DFT results

1. Mg2HgZn2Se5 (I-4m2): r²SCAN+rVV10 elastic constant (C11) 90.4 GPa, elastic constant (C12) 31.0 GPa, elastic constant (C13) 49.7 GPa, elastic constant (C33) 74.9 GPa, elastic constant (C44) 26.9 GPa, elastic constant (C66) 11.2 GPa
2. Ti2AuAl2 (P4/mbm): r2SCAN mean Bader charge (Ti) 1.15 e, mean Bader charge (Au) -2.93 e